the gas-phase silylation TiF4 + Si2Cl6 → Ti(SiCl3)F3 + SiCl3F | ωB97M-V//ωB97X-D3(BJ) | Eckart tunneling correction factor for the highest transition state at 100 °C: 1 | Eckart tunneling correction factor for the highest transition state at 200 °C: 1 | Eckart tunneling correction factor for the highest transition state at 300 °C: 1 | Eckart tunneling correction factor for the highest transition state at 400 °C: 1
gas-phase ligand exchange SiH3N(CH3)2 + AlH3 → SiH4 + AlH2(N(CH3)2) | ωB97M-V//ωB97X-D3(BJ) | Eckart tunneling correction factor for the highest transition state at 100 °C: 1 | Eckart tunneling correction factor for the highest transition state at 200 °C: 1 | Eckart tunneling correction factor for the highest transition state at 300 °C: 1 | Eckart tunneling correction factor for the highest transition state at 400 °C: 1
the gas-phase reaction HfCpCl3 + SiH3OH → Hf(OSiH3)CpCl2 + HCl, second reactant: a molecular model of a lone silanol, in its smallest model; surface modeled: silica | ωB97M-V//ωB97X-D3(BJ) | Eckart tunneling correction factor for the highest transition state at 100 °C: 1 | Eckart tunneling correction factor for the highest transition state at 200 °C: 1 | Eckart tunneling correction factor for the highest transition state at 300 °C: 1 | Eckart tunneling correction factor for the highest transition state at 400 °C: 1
gas-phase reaction of Ru(CO)$_{4}$ with NH$_{3}$ giving the oxidative-addition product RuH(NH$_{2}$)(CO)$_{4}$ | ωB97M-V//ωB97X-D3(BJ) | Eckart tunneling correction factor for the highest transition state at 100 °C: 3.5 | Eckart tunneling correction factor for the highest transition state at 200 °C: 2.1 | Eckart tunneling correction factor for the highest transition state at 300 °C: 1.6 | Eckart tunneling correction factor for the highest transition state at 400 °C: 1.4
formation of Al(CH$_{3}$)$_{2}$ and CH$_{4}$ from AlH(CH$_{3}$)$_{2}$ and CH$_{3}$ via gas-phase abstraction | ωB97M-V//ωB97X-D3(BJ) | Eckart tunneling correction factor for the highest transition state at 100 °C: 2.3 | Eckart tunneling correction factor for the highest transition state at 200 °C: 1.7 | Eckart tunneling correction factor for the highest transition state at 300 °C: 1.4 | Eckart tunneling correction factor for the highest transition state at 400 °C: 1.3
gas-phase protolysis Pt(CH3)2(cod) + N2H4 → Pt(NH2NH)(CH3)(cod) + CH4, cod: 1,5-cyclooctadiene | ωB97M-V//ωB97X-D3(BJ) | Eckart tunneling correction factor for the highest transition state at 100 °C: 9.4 | Eckart tunneling correction factor for the highest transition state at 200 °C: 3.2 | Eckart tunneling correction factor for the highest transition state at 300 °C: 2.1 | Eckart tunneling correction factor for the highest transition state at 400 °C: 1.7
gas-phase oxidative addition Pt(CH3)2(cod) + HI → PtH(CH3)2(cod)I, cod: 1,5-cyclooctadiene | ωB97M-V//ωB97X-D3(BJ) | Eckart tunneling correction factor for the highest transition state at 100 °C: 1 | Eckart tunneling correction factor for the highest transition state at 200 °C: 1 | Eckart tunneling correction factor for the highest transition state at 300 °C: 1 | Eckart tunneling correction factor for the highest transition state at 400 °C: 1
the gas-phase reaction MoOCl4 + Si(OOH)(OSiH3)3 → Mo(OOSi(OSiH3)3)(OH)Cl4, second reactant: a molecular model of a hydroperoxide; surface modeled: silica | ωB97M-V//ωB97X-D3(BJ) (remark: another of the model's groups binds in the highest saddle, which may lie too low) | Eckart tunneling correction factor for the highest transition state at 100 °C: 5 | Eckart tunneling correction factor for the highest transition state at 200 °C: 2.5 | Eckart tunneling correction factor for the highest transition state at 300 °C: 1.8 | Eckart tunneling correction factor for the highest transition state at 400 °C: 1.5
gas-phase protolysis MoCp(CO)2(NO) + N2H4 → Mo(NH2NH)(CO)2(NO) + CpH | ωB97M-V//ωB97X-D3(BJ) | Eckart tunneling correction factor for the highest transition state at 100 °C: 1 | Eckart tunneling correction factor for the highest transition state at 200 °C: 1 | Eckart tunneling correction factor for the highest transition state at 300 °C: 1 | Eckart tunneling correction factor for the highest transition state at 400 °C: 1
the gas-phase reaction C6H5NH2 + Si(NH2)(OSiH3)3 → NH3 + Si(OSiH3)3(NHC6H5), second reactant: a molecular model of an amino group on oxide; surface modeled: silicon oxynitride | ωB97M-V//ωB97X-D3(BJ) | Eckart tunneling correction factor for the highest transition state at 100 °C: 3.7 | Eckart tunneling correction factor for the highest transition state at 200 °C: 2.1 | Eckart tunneling correction factor for the highest transition state at 300 °C: 1.6 | Eckart tunneling correction factor for the highest transition state at 400 °C: 1.4
gas-phase protolysis MoCp(CO)2(NO) + HCl → MoCl(CO)2(NO) + CpH | ωB97M-V//ωB97X-D3(BJ) | Eckart tunneling correction factor for the highest transition state at 100 °C: 1.9 | Eckart tunneling correction factor for the highest transition state at 200 °C: 1.5 | Eckart tunneling correction factor for the highest transition state at 300 °C: 1.3 | Eckart tunneling correction factor for the highest transition state at 400 °C: 1.2
the gas-phase ligand exchange Pt(acac)2 + BH3 → PtH(acac) + BH2OC(CH3)(CHC(CH3)(O)), acac: acetylacetonate | ωB97M-V//ωB97X-D3(BJ) | Eckart tunneling correction factor for the highest transition state at 100 °C: 1.1 | Eckart tunneling correction factor for the highest transition state at 200 °C: 1 | Eckart tunneling correction factor for the highest transition state at 300 °C: 1 | Eckart tunneling correction factor for the highest transition state at 400 °C: 1
gas-phase protolysis Ir(EtCp)(cod) + CH3OH → Ir(CH3O)(cod) + EtCpH, EtCpH: 1-ethylcyclopentadiene, cod: 1,5-cyclooctadiene | ωB97M-V//ωB97X-D3(BJ) | Eckart tunneling correction factor for the highest transition state at 100 °C: 1 | Eckart tunneling correction factor for the highest transition state at 200 °C: 1 | Eckart tunneling correction factor for the highest transition state at 300 °C: 1 | Eckart tunneling correction factor for the highest transition state at 400 °C: 1
vapor-phase oxidative addition of HCl at the metal center of Ru(dmbd)(CO)$_{2}$ leading to RuH(dmbd)Cl(CO)$_{2}$, dmbd: 2,3-dimethylbutadiene | ωB97M-V//ωB97X-D3(BJ) | Eckart tunneling correction factor for the highest transition state at 100 °C: 1 | Eckart tunneling correction factor for the highest transition state at 200 °C: 1 | Eckart tunneling correction factor for the highest transition state at 300 °C: 1 | Eckart tunneling correction factor for the highest transition state at 400 °C: 1
gas-phase protolysis Ir(EtCp)(chd) + HCOOH → Ir(HCOO)(chd) + EtCpH, EtCpH: 1-ethylcyclopentadiene, chd: 1,3-cyclohexadiene | ωB97M-V//ωB97X-D3(BJ) | Eckart tunneling correction factor for the highest transition state at 100 °C: 3.6 | Eckart tunneling correction factor for the highest transition state at 200 °C: 2.2 | Eckart tunneling correction factor for the highest transition state at 300 °C: 1.7 | Eckart tunneling correction factor for the highest transition state at 400 °C: 1.5
the gas-phase ligand exchange WCl6 + BH3 → WHCl5 + BH2Cl | ωB97M-V//ωB97X-D3(BJ) (ωB97X-V for some structures) | Eckart tunneling correction factor for the highest transition state at 100 °C: 1 | Eckart tunneling correction factor for the highest transition state at 200 °C: 1 | Eckart tunneling correction factor for the highest transition state at 300 °C: 1 | Eckart tunneling correction factor for the highest transition state at 400 °C: 1
vapor-phase CH$_{3}$OH addition to WO$_{2}$Cl$_{2}$ producing WO(CH$_{3}$O)(OH)Cl$_{2}$ | ωB97M-V//ωB97X-D3(BJ) | Eckart tunneling correction factor for the highest transition state at 100 °C: 5.3 | Eckart tunneling correction factor for the highest transition state at 200 °C: 2.7 | Eckart tunneling correction factor for the highest transition state at 300 °C: 1.9 | Eckart tunneling correction factor for the highest transition state at 400 °C: 1.6
gas-phase silylation Ru(acac)2(CO)2 + SiH4 → Ru(SiH3)(acac)(CO)2 + Hacac, Hacac: acetylacetone (enol), acac: acetylacetonate | ωB97M-V//ωB97X-D3(BJ) | Eckart tunneling correction factor for the highest transition state at 100 °C: 1.7 | Eckart tunneling correction factor for the highest transition state at 200 °C: 1.4 | Eckart tunneling correction factor for the highest transition state at 300 °C: 1.2 | Eckart tunneling correction factor for the highest transition state at 400 °C: 1.2
vapor-phase abstraction reaction of SiH$_{4}$ with hydrogen atoms producing SiH$_{3}$ and H$_{2}$ | ωB97M-V//ωB97X-D3(BJ) | Eckart tunneling correction factor for the highest transition state at 100 °C: 2.1 | Eckart tunneling correction factor for the highest transition state at 200 °C: 1.6 | Eckart tunneling correction factor for the highest transition state at 300 °C: 1.4 | Eckart tunneling correction factor for the highest transition state at 400 °C: 1.3
gas-phase reaction HfCpCl3 + Si(NH2)(OSiH3)3 → Hf(NH2)Cl3 + Si(OSiH3)3(cyclo[CHCHCHCHCH]), second reactant: a molecular model of an amino group on oxide; surface modeled: silicon oxynitride | ωB97M-V//ωB97X-D3(BJ) (remark: another of the model's groups binds in the highest saddle, which may lie too low) | Eckart tunneling correction factor for the highest transition state at 100 °C: 1 | Eckart tunneling correction factor for the highest transition state at 200 °C: 1 | Eckart tunneling correction factor for the highest transition state at 300 °C: 1 | Eckart tunneling correction factor for the highest transition state at 400 °C: 1
the gas-phase abstraction Ir(acac)(CO)2 + Cl → Ir(CH3C(O)CHC(CH2)O)(CO)2 + HCl, acac: acetylacetonate | ωB97M-V//ωB97X-D3(BJ) | Eckart tunneling correction factor for the highest transition state at 100 °C: 1 | Eckart tunneling correction factor for the highest transition state at 200 °C: 1 | Eckart tunneling correction factor for the highest transition state at 300 °C: 1 | Eckart tunneling correction factor for the highest transition state at 400 °C: 1
gas-phase protolysis Pt(MeCp)(CH3)3 + HI → Pt(CH3)3I + MeCpH, MeCpH: 1-methylcyclopentadiene | ωB97M-V//ωB97X-D3(BJ) | Eckart tunneling correction factor for the highest transition state at 100 °C: 1.6 | Eckart tunneling correction factor for the highest transition state at 200 °C: 1.3 | Eckart tunneling correction factor for the highest transition state at 300 °C: 1.2 | Eckart tunneling correction factor for the highest transition state at 400 °C: 1.1
the gas-phase ligand exchange IrCp(CO)2 + AlCl3 → IrCl(CO)2 + AlCpCl2 | ωB97M-V//ωB97X-D3(BJ) | Eckart tunneling correction factor for the highest transition state at 100 °C: 1 | Eckart tunneling correction factor for the highest transition state at 200 °C: 1 | Eckart tunneling correction factor for the highest transition state at 300 °C: 1 | Eckart tunneling correction factor for the highest transition state at 400 °C: 1
vapor-phase HCl addition to MoO$_{2}$Cl$_{2}$ producing MoO(OH)Cl$_{3}$ | ωB97M-V//ωB97X-D3(BJ) | Eckart tunneling correction factor for the highest transition state at 100 °C: 1.8 | Eckart tunneling correction factor for the highest transition state at 200 °C: 1.4 | Eckart tunneling correction factor for the highest transition state at 300 °C: 1.3 | Eckart tunneling correction factor for the highest transition state at 400 °C: 1.2